DFT results

Formula; Symmetry; Case; Theory; Remark; Result; measured
cubic Ba1 H6 Ir1 Na1; F-43m, No. 216; -; HSE; -; calculated energy band gap 4.55 eV; -
orthorhombic perovskite CaVO3(121) surface; -; -; r²SCAN; -; electron work function 4.15 eV; -
cubic Hf15 O32 Ti1; Im-3m, No. 229; -; r²SCAN; -; E_f -3.73 eV atom⁻¹; -
Ta2Cr2C3; R-3m; -; r²SCAN; -; magnetization M 0.00 Bohr magnetons per atom; -
orthorhombic Ga8 Ge1 O14; Pmc2_1, No. 26; -; r²SCAN; -; magnetization M 0.00 Bohr magnetons per atom; -
hexagonal La1 Li3 Pt2(0001) surface; P6/mmm, No. 191; -; r²SCAN; -; electron work function 2.86 eV; -
monoclinic C2H2N6; P2_1/c, No. 14; -; r2SCAN+rVV10; -; calculated energy band gap 3.61 eV; -
triclinic Rb1 S4 Tl1; P1, No. 1; -; an optimally tuned hybrid with spin-orbit coupling; -; calculated energy band gap 2.79 eV; -
hexagonal Al3 Ir1 Mg2; P6_3/mmc, No. 194; -; r²SCAN; -; incompressibility 108 GPa; -
tetragonal Be3 Te4 Zn1; I-42m, No. 121; -; r2SCAN+rVV10; -; "G 37 GPa; Young's modulus 92 GPa"; -
diamond-cubic Ge; -; point defect Zn_Ge; r2SCAN, against HSE06's band edges; -; deepest defect level measured from the nearest band edge 0.26 eV; -
monoclinic Co1 Fe3 Ni6; P2_1/m, No. 11; -; r²SCAN; -; "density 8.79 g/cm^3; formation energy ΔEcp relative to the most competing phases 72 meV per atom; cohesive energy Ec 4.74 eV atom⁻¹; DOS at EF 0.62 per eV per atom"; -
cubic Co1 Fe7; Im-3m, No. 229; point defect F_i; r²SCAN; with a doubt in its output; Eb of one added F atom -0.16 eV; -
tetragonal As2 Ga4 Ge1 Te1(103) surface; I-42m, No. 121; -; r2SCAN+rVV10; -; E_surf 0.81 J/m²; -
tetragonal Cl3 Li7 O2; I4/mmm, No. 139; -; r²SCAN; -; volume 12.5 Å3/atom; -
tetragonal Cu2 Nb3(105) surface; I4/mmm, No. 139; -; GGA-PBEsol; -; E_surf 2.33 J/m²; -
cubic Ag1 Cs1 S3 Te1; P2_13, No. 198; -; r2SCAN+rVV10; -; magnetization M 0.00 Bohr magnetons per atom; -
tetragonal Cd4 S2 Se1 Te1; I-42m, No. 121; -; r2SCAN+rVV10; -; calculated lowest direct bandgap 1.09 eV; -
rhombohedral B2 O6 Sc1 Tm1; R-3, No. 148; -; HSE; 4f levels left out; "calculated lowest direct bandgap 6.62 eV; calculated Eg (with SOC) 6.62 eV"; -
hexagonal Ge3 Zr5; P6_3/mcm, No. 193; -; GGA-PBEsol; -; "density 7.25 g/cm^3; formation energy ΔEcp relative to the most competing phases -8 meV per atom; DOS at EF 0.43 per eV per atom"; density 7.29 g/cm³ (Mn5Si3 type, x-ray density)
Sc4TaN5; C2/m; -; r²SCAN; -; magnetization M 0.00 Bohr magnetons per atom; -
orthorhombic Cd1 F1 H1 O1(010) surface; Pmn2_1, No. 31; -; DD-RSH-CAM, as a correction to r2SCAN+rVV10; -; "ionization energy (IE) calculated with the DD-RSH-CAM hybrid functional 9.59 eV; E_vac − E_CBM (DD-RSH-CAM) 3.39 eV"; -
trigonal Nb4 O15 Ra5; P-3m1, No. 164; -; DD-r2SCANH with spin-orbit coupling; -; DD-r2SCANH minimum direct gap minus fundamental gap 0.04 eV; -
Na3Y(CO3)3; Ama2; (010) surface; r2SCAN+rVV10; -; E_surf 0.76 J/m²; -
Cs3InO3; C2/m; -; r²SCAN; -; volume 25.4 Å3/atom; -
hexagonal B1 C8 Ga4 Ti12; P-6m2, No. 187; spin-restricted; r²SCAN; -; "density 5.27 g/cm^3; cohesive energy Ec 6.22 eV atom⁻¹; DOS at EF 0.284 per eV per atom"; -
BiSb3Te6; Pmc21; (001) surface; band alignment in G0W0 (on r2SCAN's bands); "from the mean of two unlike faces; the crystal distorts in a learned potential"; "ionization energy (G0W0) 5.33 eV; depth of the G0W0 conduction band minimum below the vacuum level at the most stable surface 4.41 eV"; -
Hf2NbIn; Cmcm; -; r2SCAN+rVV10; -; incompressibility 126 GPa; -
orthorhombic Ca23 Hf4 Mn1 O32; Cmmm, No. 65; -; r2SCAN0; -; volume 14.2 Å3/atom; -
monoclinic Bi1 P5; P2_1/m, No. 11; -; r2SCAN+rVV10; -; magnetization M 0.00 Bohr magnetons per atom; -
CdP2; Pna21; -; DD-RSH-CAM with spin-orbit coupling; -; calculated difference between the lowest direct and fundamental band gaps (E_dir − Eg) in DD-RSH-CAM 0.38 eV; -
Dy5Tl3; P63/mcm; -; r²SCAN; -; "density 10.26 g/cm^3; formation energy ΔEcp relative to the most competing phases 14 meV per atom; DOS at EF 1.07 per eV per atom"; -